DFT results

[PBEsol ΔSCF on HSE06 geometries] Al2O3 on (001)-oriented Si, O atom (bonded to 3 Al at 1.80 to 1.90 Å; 1.4 Å from the defect's centre; 4.7 Å into the amorphous Al2O3 from the interface) at an O vacancy (charge +2; 4.3 Å into the amorphous Al2O3 from the interface) in a stack (remark: atoms' shifts narrowly missed their lab check; one small model of the interface; includes a wider rearrangement of the stack; an unsure alignment): O 1s binding energy shift relative to the average inside the defect-free amorphous Al2O3 = 0.39 eV, O 1s core-level shift in the initial-state approximation, relative to the average for atoms inside the amorphous Al2O3 in the absence of the defect = 0.54 eV, O 1s CLS, screening part (ref. mean line inside defect-free a-Al2O3) = -0.15 eV
[PBEsol ΔSCF on r²SCAN+rVV10 geometries] clean (-111) face of HfO2 in the monoclinic phase, surface O atom (bonded to 2 Hf, and to Br of the adsorbate; 0.1 Å above the adsorbate-free surface's top heavy atom) beside reacted Br2 (split into Br (on Hf) and Br (on O)), 0.76 nm⁻² coverage (remark: its lab check passed, but had no case like this; other products may be lower; less sure, as electrons probably drifted into a level that the hole pulls down): O 1s binding energy (referenced to the vacuum level of the adsorbate-free surface, calibrated to one measured line) = 537.11 eV, O 1s chemical shift referenced to the substrate's own O 1s line = 1.46 eV
[HSE] wurtzite ZnO doped with Sn (2.08% of cation sites), charge-compensated by cation vacancies (2.08% of cation sites), fully relaxed Zn46SnO48 supercell, one special quasi-random structure (remark: not checked against measurements): square of the thickness-mode electromechanical coupling factor kt = 9.4 %
[transition-state theory on HSE06-D3(BJ)//r²SCAN+rVV10] otherwise hydrogen-terminated Ge(001) 2x1 surface, reaction Sb(CH3)3(g) → Sb(CH3)2* + CH3* (dissociative adsorption) at the two atoms of one dimer (bare Ge and bare Ge), 2.56 nm² supercell (remark: r2SCAN+rVV10 missed its lab check on barriers; one fragment hasn't reached its own site): log10 of the reaction rate per free site in s⁻¹ from the gas at 1 Torr and 500 °C = 0.1, log10 k (s⁻¹) for barrier crossing from the adsorbed state, 300 °C = -2.3, log10 k (s⁻¹) for barrier crossing from the adsorbed state, 400 °C = -0.1, log10 k (s⁻¹) for barrier crossing from the adsorbed state, 500 °C = 1.5
[B3LYP-D4/C-PCM] second intermediate in the aqueous cleavage of the Ti-O bond of Ti(OH)3-OSi(OH)3 (a cluster model of a silicate of Ti) by HCl, 3 further explicit waters, etchant at 1 mol/L, its parts already together, a path on which the metal first binds the new group; at this point: with the bond whole and a new group other than water on the metal: Ti-O bond distance (bond to the leaving group) = 2.541 Å, new bond–leaving group bond angle = 85 degrees
[r²SCAN+rVV10] perovskite-type CaTiO3 in which barium replaces 4 of the calcium atoms and zirconium replaces 4 of the titanium atoms in 8 formula units, one quasirandom arrangement, vanishing stress tensor, sp. gr. P1 (remark: not checked against measurements): effective CN of Ba atoms = 10.4, maximum Ba displacement from the ideal position = 0.18 Å, average distance from Ti to its bonded neighbors = 1.934 Å, shortest nearest-neighbour bond length at Ti sites = 1.789 Å, effective CN of Ti atoms = 4.9, maximum Ti displacement from the ideal position = 0.29 Å
[RPBE//rev-vdW-DF2] PtF6(g) + 3/2 Si2H6(g) -> Pt(s) + 3 SiF2(g) + 9/2 H2(g) (remark: this method missed its lab check, putting depositions too far uphill): electronic contribution to the reaction energy = -11.41 eV, reaction free energy at 200 °C with each gas at 1 bar = -14.82 eV, reaction free energy at 300 °C with each gas at 1 bar = -15.46 eV, reaction free energy at 400 °C with each gas at 1 bar = -16.11 eV
[RPBE//rev-vdW-DF2] H–H bond breaking (H2* → 2 H*) on Ir(211) at an acac precoverage of 2.2 per nm², 1.82 nm² cell, acac: acetylacetonate (remark: the saddle is mainly another motion than the bond's breaking; the clean surface's value is doubtful; the clean surface's cell may differ in width): transition-state destabilization relative to the clean surface, both energies referenced to the gas (positive = less stable) = 0.13 eV
[r²SCAN on r²SCAN+rVV10 geometries] substrate-free ZrO2 film with a thickness of 6 cation layers, cut parallel to the (100) plane of the polar Pca21 crystal, polar axis: c, surface substitution: one O by 2 F, substitutions per face: 2, cell area: 26 Å² (remark: not checked against measurements; the bare film is only metastable): substitution energy per O replaced with 2 F, relative to the clean slab, with HF as reactant and H2O as by-product (negative if exothermic) = -2.204 eV
[r²SCAN+rVV10] a single Nb adatom at a B step (with a triangular microfacet) of Zn(0001) (remark: this method missed its lab check on barriers): terrace hopping barrier, upper terrace = 0.723 eV
[HSE06 ΔSCF on r²SCAN+rVV10 geometries] amorphous InGaZnO4 with 6.9 OH groups/nm², C atom (bonded to H and 2 C; C-C 1.41 to 1.42 Å) of intact adsorbed Pt(MeCp)Me3, 0.86 nm⁻² coverage (remark: not checked against measurements; one small patch, and a learned potential made the glass; the surface is metastable, as it has a lower form; partly dissociated, with a bond stretched by over 18%; a bond of the surface opens): core-level C 1s binding-energy shift (relative to C bonded to H, 2 C and Pt in gaseous Pt(MeCp)Me3, 1.41, 1.43 and 2.33 Å from its heavy neighbours) = -1.27 eV
[LC-ωPBE-D3(BJ)/SMD//B3LYP-D4] the aqueous cleavage of the Si-O bond of Si(NH2)3-OSiH3 (a cluster model of silicon oxynitride) by H2F3⁻, 3 further explicit waters, etchant at 1 mol/L, an alternative to the lowest path found, associative path (remark: this method missed its lab check): effective activation Gibbs energy at 25 °C (maximum rise above the lowest preceding minimum, reactants included) = 93.5 kJ/mol
[transition-state theory on RPBE with PBEsol's prefactor] single Al adatom at a B-type step on Al(111) with Mn in every other edge site (remark: the same calculation in r2SCAN+rVV10 missed its lab check on barriers; the added element's arrangement is assumed; only a scale, as the barrier is under 3 kT): per-path rate constant for adatom hopping on the terrace at 25 °C = 2.1e+12 s⁻¹, per-path rate constant for adatom hopping on the terrace at 100 °C = 2.1e+12 s⁻¹, per-path rate constant for adatom hopping on the terrace at 250 °C = 2.1e+12 s⁻¹, per-path rate constant for adatom hopping on the terrace at 400 °C = 2.1e+12 s⁻¹
[transition-state theory on PBEsol with r²SCAN+rVV10's prefactor] a single Cr adatom on bare AlN(10-10) (remark: the same calculation in r2SCAN+rVV10 missed its lab check on barriers; assumes that the spin changes freely along the path): single-path hopping rate in the second most favorable direction at 25 °C = 2.5e-08 s⁻¹, single-path hopping rate in the second most favorable direction at 100 °C = 0.00034 s⁻¹, single-path hopping rate in the second most favorable direction at 250 °C = 17 s⁻¹, single-path hopping rate in the second most favorable direction at 400 °C = 7200 s⁻¹
[rev-vdW-DF2] bare (110)-oriented Mo, band of the wag of H bonded to Mo and Si (mixed with the motion of the slab's own bonds; one mode per cell) at the reacting site after the step Si2H6 → SiH3* + SiH3*, 1.1 nm² surface cell (remark: such values missed their lab check in r2SCAN+rVV10; the product may have lower forms): harmonic vibrational wavenumber ν̃ = 312 cm⁻¹
[harmonic transition-state theory on RPBE//rev-vdW-DF2] adsorbed HCOOH → adsorbed HCOO + adsorbed H on Ru(0001) bearing 3.1 Me-amd ligands per nm², 1.59 nm² cell, Me-amd: N,N'-dimethylacetamidinate (remark: the reactant is unbound in this method, so this means little): base-10 logarithm of the forward reaction rate constant in s⁻¹ at 200 °C = 7.5, base-10 logarithm of the forward reaction rate constant in s⁻¹ at 300 °C = 8.3, base-10 logarithm of the forward reaction rate constant in s⁻¹ at 400 °C = 8.9
[PBEsol ΔSCF on r²SCAN+rVV10 geometries] pristine (010) facet of β-phase Ga2O3, O atom (bonded to H and C, and to Ga of the surface; donating an H bond to O) of intact adsorbed iPrOH, 0.73 nm⁻² coverage (remark: not checked against measurements; the surface is metastable, as it has a lower form): O 1s binding energy shift referenced to the O bonded to H and C in gas-phase isopropyl alcohol = 0.08 eV
[HSE] a Si vacancy near the interface of SiO2 on 4H-SiC(1-100), 5.6 Å into the 4H-SiC from interface 2, at a site bonded to 4 C (remark: one site in one model; one charge is only metastable; this method missed its lab check): E_vert(-3 → -4) − EV in 4H-SiC = 3.77 eV, relaxation energy after the vertical transition from charge -3 to -4 = 0.42 eV, E_vert(-4 → -3) − EV in 4H-SiC = 2.96 eV, relaxation energy after the vertical transition from charge -4 to -3 = 0.39 eV, mass-weighted atomic displacement on charge capture or emission, ΔQ (-3/-4) = 0.9 amu^½ Å
[LAK on r²SCAN geometries] amorphous In-Zn oxide (In:Zn = 1:3), Zn atom (bonded to 4 O; 3.53 Å from the defect) at two interstitial H from a split H2 (charge 0; as one H on metal and a hydroxyl; the metals nearest to either H are Zn at 1.6 Å, Zn at 1.7 Å, Zn at 2.5 Å, Zn at 2.5 Å and In at 2.7 Å) (remark: such values missed their lab check; a learned potential made the glass; includes a lasting rearrangement of the glass): ⁶⁷Zn quadrupole coupling constant (C_Q) = -19.1 MHz
[harmonic transition-state theory on r²SCAN+rVV10//rev-vdW-DF2] reaction Ru(acac)3* → Ru(acac)2* + acac* on Al-terminated RuAl(100) precovered with 1.9 CH3CH(CH2)CH3 per nm², 1.61 nm² cell, acac: acetylacetonate (remark: the same calculation in rev-vdW-DF2 missed its lab check on clean surfaces' barriers; a lower path may have been missed; no saddle, and the path may rise further; may be too fast, as any rise to the separated fragments isn't counted): base-10 logarithm of the forward reaction rate constant in s⁻¹ at 200 °C = 6.2, base-10 logarithm of the forward reaction rate constant in s⁻¹ at 300 °C = 7.4, base-10 logarithm of the forward reaction rate constant in s⁻¹ at 400 °C = 8.4
[DD-RSH-CAM] ordered Ga0.875Al0.125As (#216), W at an interstitial site (W(i)), ordered alloy (remark: a lower state may be missing; this method missed its lab check on levels): PL band width W(300 K) for hole capture by the 0 state = 0.22 eV
[harmonic transition-state theory on RPBE//rev-vdW-DF2] the reaction SiH4* → SiH3* + H* on Si-terminated NbSi2(10-12) precovered with 16.9 Nb per nm², 1.53 nm² cell (remark: the surface itself rearranges; counts from the reactant's rearranged layer; the layer is metastable): log10 of the reaction probability per incident gas molecule at 300 °C = 0.0
[r²SCAN with half a core hole] amorphous InZnO_x (In/Zn = 1/2), O atom (neighbours Zn at 2.00 Å (which has 4 O), Zn at 2.01 Å (4 O), Zn at 2.06 Å (4 O), In at 2.06 Å (4 O); 2.26 Å from the defect) at an O vacancy (charge +2; the missing O was bonded to 2 In and 2 Zn; nearest metals Zn at 2.2 Å, In at 2.5 Å, In at 2.6 Å, Zn at 2.7 Å and Zn at 3.1 Å), spectrum broadened by 1 eV, photon energies calibrated using the experimental ZnO peak (remark: not checked against measurements; a learned potential made the glass): O K-edge absorption intensity at the top of peak 1 of 2 (as a cross section) = 1.34 Mb, peak absorption cross section at the oxygen K edge (2nd peak out of 2) = 0.65 Mb
[HSE06 ΔSCF] a-ZrO2 on a-Al2O3, Zr atom (bonded to 6 O at 2.03 to 2.22 Å; 3.3 Å from the defect's centre; 3.7 Å into the amorphous ZrO2 from the interface) at an O vacancy (charge -2; 4.2 Å into the amorphous ZrO2 from the interface) in a stack (remark: atoms' shifts narrowly missed their lab check; one small model of the interface): Zr 3d binding energy shift relative to the average inside the defect-free amorphous ZrO2 = -2.04 eV